Calculated properties

Within PBE+D3, a 2D sheet of antimony telluride (Sb$_2$Te$_3$) is found to have a calculated width of the largest electronic gap close to E$_F$ of 0.699 eV and a calculated energy gap between occupied and unoccupied states of 0.699 eV.

In2Ga2As3Sb [Pmm2] was studied in PET-MAD-S 1.6 (machine-learned potential), where its arithmetic mean of the Voigt and Reuss shear moduli equals 30.06 GPa, its Hill-averaged Young's modulus equals 76.16 GPa, its Poisson's ratio (Voigt–Reuss–Hill average) equals 0.267, its empirically predicted hardness H$_V$ equals 4.539 GPa, its longitudinal sound velocity v$_l$ (polycrystalline) equals 4.149 km s⁻¹ and its isotropic aggregate V$_S$ equals 2.340 km s⁻¹.

A (110)-oriented surface of thortveitite (scandium disilicate) [C2/m, monoclinic] (10.1 Å slab) was studied in PBEsol, where its E$_{vac}$ − E$_{CBM}$ equals 2.99 eV.

Within HSE06@PBE, a (110)-oriented surface of hafnon (hafnium silicate) (7.0 Å slab) is found to have a calculated band gap of 5.99 eV. When bulk HfSiO4 (amorphous) is measured, the band gap is 6.0 eV.

A (100)-oriented surface of TiNiGe$_2$ [Pmn2$_1$, orthorhombic] (3.9 Å slab) was studied in SevenNet-0 (machine-learned potential), where its specific surface energy equals 1.02 J m⁻².

ordered In$_{0.2}$Al$_{0.8}$Sb [R3m, rhombohedral] was studied in PET-OMat-S (machine-learned potential), where its bulk elastic modulus equals 45 GPa.

Within rev-vdW-DF2, a 2D sheet of SnSb$_2$Te$_4$ [R-3m, rhombohedral] (1L) is found to have an E$_{vac}$ − E$_{CBM}$ of 4.45 eV.

A neutral Hf-on-Nb antisite in HfNbAlC [P-3m1] (32-atom cell, from the pure elements) was studied in PBE (remark: doubtful: it includes the strain energy of another functional's geometry), where its defect formation energy equals -0.51 eV.

ordered Zr$_{0.5}$Ti$_{0.5}$Se$_{0.5}$S$_{2.5}$ [Pm, monoclinic] was studied in PET-OMAD-S+D3(BJ) (machine-learned potential), where its cell volume per atom equals 18.4 Å3/atom.

Al6PAs5 [P3m1] was studied in HSE06, where its calculated width of the largest electronic gap close to E$_F$ equals 2.079 eV and its calculated energy gap between occupied and unoccupied states equals 2.079 eV.

Within revPBE, ordered Al$_{0.25}$In$_{0.75}$P [P-43m, cubic] (remark: doubtful: it includes the strain energy of another functional's geometry) is found to have an InP–AlP mixing energy (F-43m endmembers as reference) of 11.68 meV per atom.

Within PBE, a (010)-oriented surface of PdNiGe$_2$ [P2$_1$/m, monoclinic] (5.3 Å slab) is found to have an average nearest-neighbor distance ⟨d$_{NN}$⟩ of 2.373 Å, a film thickness measured between the outermost atomic centers of 3.463 Å and a min. internuclear distance of 2.309 Å.

Within PBE, Ga4Sb3P [P-43m] is found to have a cell volume per atom of 27.5 Å3/atom.

A neutral missing tungsten atom (v$_{W}$) (next to 12 Al) in W$_2$NiAl$_5$ [P4/mmm, tetragonal] (32-atom supercell, elemental reference states) was studied in PBEsol, where its defect formation energy equals 0.19 eV.

Within PBEsol, a neutral missing germanium atom (v$_{Ge}$) (next to 1 Ge, 6 Pt and 1 Si) in ordered PtGe$_{0.375}$Si$_{0.625}$ [Pm, monoclinic] (32-atom supercell, elemental reference states) (remark: doubtful: it includes the strain energy of another functional's geometry) is found to have a defect formation energy of 1.20 eV.

A (100)-oriented surface of ordered W$_{0.5}$Mo$_{0.5}$Si$_2$ [C2/m, monoclinic] (7.8 Å slab) was studied in PBEsol, where its average nearest-neighbor distance ⟨d$_{NN}$⟩ equals 2.538 Å, its film thickness measured between the outermost atomic centers equals 6.323 Å and its min. internuclear distance equals 2.528 Å.

Ru$_2$CoAl$_3$ [Cmmm, orthorhombic] was studied in PBEsol (remark: doubtful), where its density of states N(E) averaged over approximately E$_F$ ± 0.4 eV equals 0.656 states/eV per atom.

Nitrogen-site oxygen (O$_{N}$) (site 1 of 8) in ordered Ge$_{0.5}$Si$_{2.5}$N$_4$ [Pm, monoclinic] (with 12.5% oxygen) was studied in r2SCAN+D3(BJ), where its calculated width of the largest electronic gap close to E$_F$ equals 1.535 eV and its calculated energy gap between occupied and unoccupied states equals 0.895 eV.

Silicon-site antimony (Sb$_{Si}$) (site 1 of 2) in LaSi$_2$TaO$_8$ [I-4m2, tetragonal] (with 25% antimony) was studied in PBEsol (remark: doubtful), where its total magnetization of the cell equals 0.111 Bohr magnetons and its highest spin magnetic moment among all atomic sites equals 0.014 Bohr magnetons.

A neutral missing oxygen atom (v$_{O}$) (next to 1 Ga and 3 Sc) in GaScO$_3$ [Cm, monoclinic] (30-atom supercell, elemental reference states) was studied in r2SCAN, where its defect formation energy equals 6.13 eV.

Within SevenNet-l3i5 (machine-learned potential), Zr3Pd4Si2 [P-62m] (remark: doubtful: it relaxed to a cell whose proportions differ from the given one's by over 8%) is found to have a ΔE$_f$ of -0.85 eV atom⁻¹.

A (11-20)-oriented surface of Ge$_6$SiC [P3m1, trigonal] (5.8 Å slab) was studied in PBE, where its average nearest-neighbor distance ⟨d$_{NN}$⟩ equals 2.252 Å, its film thickness measured between the outermost atomic centers equals 4.964 Å and its min. internuclear distance equals 1.497 Å.

Within MACE-MPA-0 (machine-learned potential), the (110) surface of CsRbSnBr6 [F-43m] (15.7 Å film) is found to have a specific surface energy of 0.06 J m⁻².

TaNbN [P3m1, trigonal] was studied in PBEsol, where its density of states N(E) averaged over approximately E$_F$ ± 0.2 eV equals 0.380 states/eV per atom, its average band velocity magnitude at E$_F$ equals 6.367 10⁵ m/s, its arithmetic mean of the Voigt and Reuss shear moduli equals 131.4 GPa, its Hill-averaged Young's modulus equals 339.2 GPa, its elastic stiffness coefficient c$_{11}$ equals 462.1 GPa and its elastic stiffness coefficient c$_{12}$ equals 127.8 GPa.